Q: What does DFT-HSE06 give for an O vacancy with added N near the interface of monoclinic HfO2(001) on amorphous SiO2 (5.9 Å into the monoclinic HfO2 from interface 1) (remark: one site in one model; not checked against measurements)?
A: The passivation reaction energy (negative if exothermic) exchanging atoms with N2 molecules (Fermi level at mid-gap of monoclinic HfO2) is 0.15 eV and the passivation reaction energy (negative if exothermic) from NH3, releasing 3/2 H2 (Fermi level at mid-gap of monoclinic HfO2) is 1.26 eV.

Q: What does HISS give for an O vacancy with added N near the interface of orthorhombic Hf0.5Zr0.5O2(100) on amorphous Al2O3 (0.7 Å into the amorphous Al2O3 from interface 1) (remark: one site in one model; a lower structure may be missing; the defect moves or rebonds away from this site; includes a wider rearrangement of the stack; not checked against measurements)?
A: The passivation reaction energy (negative if exothermic) exchanging atoms with N2 molecules (Fermi level at mid-gap of orthorhombic Hf0.5Zr0.5O2) is 2.74 eV and the passivation reaction energy (negative if exothermic) from NH3, releasing 3/2 H2 (Fermi level at mid-gap of orthorhombic Hf0.5Zr0.5O2) is 3.97 eV.

Q: What does DFT-HSE06 give for an O vacancy with added N near the interface of amorphous HfO2 on amorphous In2O3 (2.0 Å into the amorphous HfO2 from interface 1) (remark: one site in one model; a lower state of another sort isn't counted; a lower structure may be missing; the passivant doesn't stay bonded at the defect; includes a wider rearrangement of the stack; not checked against measurements)?
A: The passivation reaction energy (negative if exothermic) exchanging atoms with N2 molecules (Fermi level at mid-gap of amorphous In2O3) is 0.03 eV and the passivation reaction energy (negative if exothermic) from NH3, releasing 3/2 H2 (Fermi level at mid-gap of amorphous In2O3) is 1.14 eV.

Task: estimate the DFT-HSE06 result for V_O + N near the interface of a-SiO2 on a-InGaZnO4 (0.8 Å into the a-InGaZnO4 from interface 1) (remark: one site in one model; a lower structure may be missing; includes a wider rearrangement of the stack; an unsure charge correction; not checked against measurements).
Answer: passivation reaction energy (negative if exothermic) exchanging atoms with N2 molecules (Fermi level at mid-gap of amorphous InGaZnO4) -1.24 eV and passivation reaction energy (negative if exothermic) from NH3, releasing 3/2 H2 (Fermi level at mid-gap of amorphous InGaZnO4) -0.12 eV